Computed values

chalcopyrite CuGaSe2 by r2SCAN meta-GGA → ∂Pa/∂T at constant strain at room temperature 2.0 MPa/K, thermal pressure coefficient along the b axis at room temperature 2.0 MPa/K, thermal pressure coefficient along the c axis at room temperature 1.9 MPa/K